DD-PBE0 on HSE06 geometries gives Mn on Si's site in diamond cubic Si in Fd-3m (charge -1, spin 2, about Cs symmetry, nucleus: Mn with 4 Si at 2.43 to 2.47 Å, part of the defect and with the most spin) (remark: transition-metal guests' couplings missed their lab check; may be spin-contaminated; the orbital term is left out, and may be large) an isotropic part of the manganese-55 hyperfine interaction of -37.5 MHz and a dipolar part T of the ⁵⁵Mn hyperfine interaction (A∥ = a$_{iso}$ + 2T) of -9.31 MHz.